Calculated properties

* ordered Ga0.5Al0.5P in Ima2: LDA (remark: doubtful: it includes the strain energy of another functional's geometry) energy relative to the ordered R3m structure 0.318 meV atom⁻¹
* TiSiC2 in Cm, ordered, space group Pm, 50% unlike pairs: PBEsol energy relative to the ordered R3m structure 0.000 meV atom⁻¹
* lithium selenogallate (LiGaSe2) in P-4m2, ordered, space group Pm, 67% unlike pairs: revPBE+D3(BJ) energy relative to the ordered R3m structure -82.06 meV atom⁻¹
* antimony arsenide (SbAs) in P21/m: MACE-MPA-0 (machine-learned potential) (remark: doubtful: it relaxed to a cell whose proportions differ from the given one's by over 8%) energy relative to the ordered R3m structure 47.22 meV atom⁻¹